Calculated properties

Compound, Symmetry, Case, Method, Remark, Result
"Mo interstitial in hydrogenated amorphous silicon nitride (a-SiN:H, 20 at.% H)", -, "charge +2, Fermi level at mid-gap, mean over cells' lowest sites", DD-PBE0 on r2SCAN geometries, not checked against measurements; the glass is a bond-switching model; the glass settled further in some cells, solution energy relative to a free Mo atom -1.45 eV
bromellite (BeO), -, point defect Cl_i, DFT (r2SCAN), the guest may have taken a host atom's site, Bader charge on Cl for defect charge state q = +1 -0.90 e; Bader charge on Cl for defect charge state q = -1 -0.93 e
quartz (SiO2), P3_221, "F_O–H_i pair, charge -1, spin 1/2, about C1 symmetry, nucleus: Si with 1 H at 1.63 Å, 3 O at 1.67 to 1.71 Å, 1 F at 1.68 Å and 1 Si at 2.58 Å, 2.58 Å from the atom with the most spin", hybrid DFT (HSE06), this charge is never the stable one; the isotropic part lacks core polarization, weakest principal silicon-29 hyperfine coupling 5.56 MHz; ²⁹Si principal hyperfine coupling constant (intermediate in magnitude) 32.6 MHz; largest-magnitude principal component of A(²⁹Si) 33.2 MHz
monoclinic InGaZnO4, P2/m, "Al_Ga–V_O pair, Ga and Zn ordered in rows, charge 0, on the O site with 2 Ga at 1.88 to 2.15 Å and 2 Zn at 1.97 Å, atom: Ga with 4 O at 1.95 to 2.23 Å, 1.6 Å from the defect", DFT (r2SCAN), the vacancy's electrons may be shared out unevenly, ground-state Bader charge of Ga 1.30 e; defect-induced change in the Bader charge on gallium -0.63 e
3C-Ag, -, "Co–vacancy pair moving on the Ag sublattice, path: the lowest for long-range travel", DFT (PBEsol), a rival form or path lies close; this method missed its lab check, "lowest principal value of the migration dipole tensor, P_saddle − ⟨P_ground⟩ with the ground state averaged over its orientations (positive when it dilates the lattice) 0.2 eV; middle principal value of the elastic dipole difference between the transition state and the orientational average of the ground state, positive for expansion 1.6 eV; maximum eigenvalue of the elastic dipole difference P_saddle − ⟨P_gs⟩, with ⟨ ⟩ the average over orientations (positive = expansive) 6.3 eV"
bare TiN(100) surface, -, "reaction SiMe2(nBu)(NMe2) → C8H20NSi* + H* (by C-H scission, on the surface's metal atoms; SiMe2(nBu)(NMe2) = butyl(dimethylamino)dimethylsilane), 1.16 nm² cell", RPBE//r2SCAN+rVV10, not checked against measurements, reaction energy from the separated reactants to the adsorbed products 1.53 eV
the reaction CH3CHOH* → CH3CHO* + H* on Rh(111), -, -, RPBE//rev-vdW-DF2, not checked against measurements, "energy change of the surface reaction, each species adsorbed on its own -0.12 eV"
InAs (space group F-43m) doped with 5.6×10²⁰ cm⁻³ Cd occupying 3.12% of the In sublattice, -, "periodic array of neutral dopants, at the undoped r2SCAN+rVV10 lattice, no spin-orbit coupling", TASK on r2SCAN geometries, not checked against measurements, computed undoped band-gap energy E_g0 0.654 eV
"loss of the CH3C(CH)CHC(CH2)CH3 ligand from Ru(CH3C(CH)CHC(CH2)CH3)* to the Ru(0001) surface, leaving Ru*", -, -, rev-vdW-DF2, this method missed its lab check, barrier height from the adsorbed reactant to the transition state 0.49 eV
"initially bare Mo(100), after adsorbing 5.1 Cl per nm²", -, "removal of one surface atom as Mo(g), 0.79 nm² cell", r2SCAN+rVV10, "not checked against measurements; a rebuilt layer, which a real surface needn't reach; an upper bound; r2SCAN+rVV10's magnetism here may be an artefact", "E_removal (easiest site found, any ligands from the surface) 7.00 eV"
reactant complex of the gas-phase reaction Hf(N(CH3)2)3Cp + Si(OH)(NH2)3 → Hf(OSi(NH2)3)(N(CH3)2)2Cp + HN(CH3)2, -, singlet; second reactant: a molecular model of a silanol on nitride; surface modeled: silicon nitride, ωB97X-D3(BJ), -, d(Hf–N) for the bond broken by the reaction 2.11 Å; Mayer bond index of the Hf-N bond that the reaction cleaves 0.81; d(H–O) for the bond broken by the reaction 0.99 Å; Mayer bond index of the H-O bond that the reaction cleaves 0.81; d(Hf–O) for the bond formed by the reaction 3.84 Å; Mayer bond order (MBO) of the Hf–O bond created during the reaction 0.06
a-HfO2 slab with 6.7 surface OH per nm², -, "reaction C6H6N* + H* → aniline at a full inhibitor layer of aniline (bound by aniline + OH* → C6H6N* + H2O; 4.2 per nm²), 1.19 nm² cell", HSE06-D3(BJ)//r2SCAN+rVV10, r2SCAN+rVV10 missed its lab check on layers' densities and losses; one patch of a glass that a learned potential made, reaction energy with products adsorbed -0.35 eV
"hydroxylated ZrO2(-111) in the monoclinic phase, with 4.5 bridging OH/nm²", -, "MoO2Cl2 adsorbed on a full inhibitor layer of (dimethylamino)trimethylsilane (bound by SiMe3(NMe2) + H* → SiC3H9* + C2H7N; 3.0 per nm²), 1.33 nm² cell", optB88-vdW//r2SCAN+rVV10, not checked against measurements, non-dissociative adsorption energy (negative if bound) -0.38 eV
aqueous cleavage of the Hf-O bond of HfF3-OSi(OH)3 (a cluster model of a silicate of Hf) by water, -, "3 further explicit waters, in pure water, hydrolysis", ωB97M-V/SMD//B3LYP-D4, "this method missed its lab check; no saddle was found, so a constrained structure stands in for it; includes the metal's uptake of water; the metal may hold too few waters; forms with a further bridge, which can be much lower, were left out", electronic energy change from isolated reactants to the transition state for hafnium–oxygen bond cleavage -76.5 kJ/mol
SiH2I2 on clean Co(0001), -, "coverage 1.19 per nm², intact", r2SCAN+rVV10, "at best metastable, as a reacted form is lower in r2SCAN+rVV10", length of the shortest adsorbate-to-surface I-Co bond 2.68 Å; largest change in I–Si bond distance upon adsorption 0.099 Å; largest change in Si–H bond distance upon adsorption 0.010 Å
gas-phase reaction InCl3(AsH3) → InCl3 + AsH3, -, -, PBE0-D3(BJ), -, "In-As internuclear distance to the outgoing ligand in the undissociated reactant 2.798 Å; total bond order to the leaving ligand (Wiberg-Mayer analysis) 0.47; relaxed force constant of the breaking bond 48 N/m; q_Bader(leaving ligand) in the reactant 0.19 e; bond snapping energy (electronic, unrelaxed fragments) 86 kJ/mol"
orthorhombic YPd2Si, Pnma, "r2SCAN structure, axes c < b < a", LAK, -, average Fermi velocity 3.58 ×10⁵ m/s
a-Al2O3 slab with 7.2 surface OH per nm², -, "reaction O-H* + WCl5 → O-WCl4* + HCl at a full inhibitor layer of acetylacetone (enol) (bound by Hacac + OH* → C5H7O2* + H2O; 3.6 per nm²), 1.11 nm² cell, gas at 10 Pa", transition-state theory on r2SCAN+rVV10, "not checked against measurements; a surface atom is drawn up, over an unknown barrier; an unconfirmed saddle; one patch of a glass that a learned potential made; the slab has a lower form; with estimated vibrations", "log10 of the net turnover frequency in s⁻¹ at 250 °C, neglecting competing reactions -9.8; log10 of the net turnover frequency in s⁻¹ at 400 °C, neglecting competing reactions -7.8; log10 of the net turnover frequency in s⁻¹ at 550 °C, neglecting competing reactions -6.5"
gas-phase reaction Al(NEtMe)3 → Al(NHMe)(NEtMe)2 + C2H4, -, -, PBE0-D3(BJ), -, absolute wavenumber of the transition state's imaginary normal mode 858 cm^-1; transition-state C-H bond length (bond being broken) 1.740 Å; transition-state N-C bond length (bond being broken) 1.563 Å; N-H distance of the forming bond at the TS 1.132 Å
the intermediate in the aqueous cleavage of the Si-O bond of Si(OH)2(O⁻)-OSiH3 (a cluster model of SiO2 in an alkali) by F⁻, -, "3 further explicit waters, etchant at 1 mol/L, associative path; at this point: adduct", ωB97M-V/SMD//B3LYP-D4, continuum solvation is poor at so high a charge, Wiberg bond index of the Si–O bond to the leaving group 0.52; charge of the central Si in Knizia's intrinsic atomic orbital scheme 1.85 e; IAO atomic charge on the departing O atom -1.05 e; bond order (Wiberg) of the new Si–F linkage 0.41
hexagonal Re, P6_3/mmc, slip by 1/3[-1-123] on the (11-22) plane, LDA on r2SCAN geometries, not checked against measurements, "unstable stacking-fault energy, relaxed only along the normal 3068 mJ/m²"
SiBrN(CH3)2 on Si-terminated tetragonal MoSi2(112), -, -, rev-vdW-DF2, -, "d(N_ads–Si_surf), shortest 1.98 Å; shortest bond from adsorbate Si to surface Si 2.30 Å; d(Si_ads–Mo_surf), shortest 2.44 Å; longest C–N bond in the adsorbed species 1.49 Å; adsorbate N–Si bond length 1.88 Å; adsorbate Si–Br bond length 2.27 Å"
hexagonal Al3Y, P6_3/mmc, 0.2 at.% excess Al, r2SCAN + dilute-defect thermodynamics, this method missed its lab check on diffusion in compounds; a lower path may exist, "in-plane (⟂ c) effective diffusion activation energy at 300 °C, Y vacancy mechanism, including formation and migration terms 4.29 eV; Q_eff for basal-plane diffusion via divacancies at 300 °C, E_f + E_m 4.92 eV; Q_eff (E_f + E_m) for diffusion via Y interstitials, ⊥ c, 300 °C 8.24 eV"
gaseous AlHI2, -, name: hydridodiiodoaluminium, B2GP-PLYP-D3(BJ)//ωB97X-D3(BJ), not checked against measurements, vertical first electron affinity 0.26 eV; adiabatic electron affinity E_ea 1.29 eV; E(neutral) − E(anion) at the anion's equilibrium geometry 2.22 eV